With scalar-relativistic Hartree-Fock, we obtain for a single gas-phase pair of neutral Se and Zr atoms (lowest electronic state found, relative to the separate atoms) (remark: not checked against measurements) an interaction energy (0.3 Å apart) of 8632.6 eV, an interaction energy (0.35 Å apart) of 5819.4 eV, an interaction energy (0.4 Å apart) of 4027.3 eV, an interaction energy (0.45 Å apart) of 2904.8 eV, an interaction energy (0.5 Å apart) of 2159.8 eV and an interaction energy (0.6 Å apart) of 1146.3 eV.
With r²SCAN with HSE06 band edges, we obtain for an interstitial Si atom in t-ZrO2 (remark: a lower state may be missing; the guest may have taken a host atom's site; such peaks were too low in GaN) an emission peak if radiative (hole capture at charge 0) of 3.76 eV.
With r²SCAN with HSE06 band edges, we obtain for interstitial Si in HfO2 in Pca21 (remark: a lower state may be missing; an unsure finite-size correction; the host's gap may be too narrow) a transition level above valence band (+4/+2) of 3.76 eV and a transition level below conduction band (+4/+2) of 2.33 eV.
With scalar-relativistic MP2, we obtain for a single gas-phase pair of neutral Au and Pb atoms (lowest electronic state found, relative to the separate atoms) (remark: not checked against measurements) an interaction energy (0.45 Å apart) of 8373.0 eV, an interaction energy (0.9 Å apart) of 639.8 eV, an interaction energy (1 Å apart) of 403.8 eV and an interaction energy (1.1 Å apart) of 259.5 eV.
With HSE06 ΔSCF on r²SCAN geometries, we obtain for an O atom (neighbours Ga at 1.92 Å (which has 3 O), Zn at 1.93 Å (3 O), Zn at 1.94 Å (4 O), Zn at 2.08 Å (4 O); 2.83 Å from the defect) at an O vacancy (charge 0; the missing O was bonded to 2 Ga and 1 Zn; nearest metals Ga at 1.5 Å, Ga at 1.6 Å, Zn at 1.9 Å, Zn at 3.1 Å and Ga at 3.7 Å) in InGaZnO4 in a low-density amorphous state at 5.24 g/cm³ (remark: not checked against measurements; a learned potential made the glass) a core-level O 1s binding-energy shift (relative to its element's mean in the defect-free film) of 0.95 eV.
With PBEsol on rescaled r²SCAN geometries, we obtain for a free-standing [111] nanowire (d = 1.47 nm) of cubic Au in No. 225 (69 atoms per repeat, 300 K, current along the wire) (remark: not checked against measurements; the k-mesh may miscount a channel) a ballistic conductance of 13.1 G₀, a ballistic conductance per cross-sectional area of 0.612 ×10¹⁵ S/m², a ratio to the bulk's ballistic conductance per area of 0.715 and a ratio to the bulk's conductivity (at the same constant relaxation time) of 0.421.
With r²SCAN ΔSCF on r²SCAN+rVV10 geometries, we obtain for a Hf atom (in Cl3Hf; bonded to 3 Cl, and to 2 Si of the surface) of the adsorbed product of the step HfCl4 → HfCl3* + Cl* on p(2×2) asymmetric-dimer reconstruction of clean Si(100) (coverage 0.85 per nm²) (remark: not checked against measurements; the product may have lower forms; less sure, as electrons probably drifted into a level that the hole pulls down; less sure for a transition metal in a compound) a core-level Hf 4f7/2 binding-energy shift (relative to Hf bonded to 4 Cl in gaseous HfCl4) of -2.87 eV and a final-state (screening) part of the Hf 4f7/2 shift (relative to Hf bonded to 4 Cl in gaseous HfCl4) of -2.30 eV.
Calculations on the gas-phase dissociative electron attachment e⁻ + TiF2 → TiF + F⁻ with r²SCAN-D4//ωB97X-D3(BJ) (remark: not checked against measurements) yield a thermochemical threshold energy at 0 K of 3.16 eV.
With PBE0-D3(BJ)//ωB97X-D3(BJ), we obtain for the gas-phase reaction Ru(dmbd)(CO)2 + C6H5OH → RuH(OC6H5)(dmbd)(CO)2 (second reactant: a molecular model of a phenolic hydroxyl; surface modeled: an oxidised carbon mask, or a resist; dmbd: 2,3-dimethylbutadiene) (remark: not checked against measurements; part of the path wasn't followed, so the barrier may be higher) an activation enthalpy at 298 K (from separated reactants, singlet path) of 75.3 kJ/mol.
Calculations on an O atom (bonded to 3 Zn; 3.06 Å from the defect) at an O vacancy holding one H (charge +1; as H on metal; the missing O was bonded to 1 Ga and 3 Zn; nearest metals Zn at 1.7 Å, Zn at 1.9 Å, Zn at 2.2 Å, Ga at 2.9 Å and Zn at 2.9 Å) in amorphous oxide with a metal composition of In:Ga:Zn = 1:3:6 with DFT-r2SCAN (remark: such values missed their lab check; a learned potential made the glass) yield a quadrupole coupling C_Q of ¹⁷O of 4.76 MHz and a field-gradient asymmetry η of 0.31.
Calculations on an interstitial N2 molecule in amorphous In-Ga oxide (In:Ga = 3:1) (at a site beside a void where it rests at charge 0 as an N2 molecule, with N bonded to In at 2.60 Å, and N bonded to In at 2.49 Å, Fermi level at the conduction band minimum, against N2 gas) with DFT-HSE06 (remark: a learned potential made the glass; not checked against measurements; without dispersion; one site in one model) yield a formation energy (charge 0) of 2.09 eV.
Calculations on the conversion of Al(CH3CH(CH2)CH3)Cl2(ad) to Al(CH3CH(CH2)CH3)Cl(ad) + Cl(ad) on the mixed Al/Ni termination of NiAl(110) with rev-vdW-DF2 (remark: this method missed its lab check) yield an activation barrier from the adsorbed reactant of 0.43 eV and an energy of the transition state relative to the gas-phase reactant of -1.34 eV.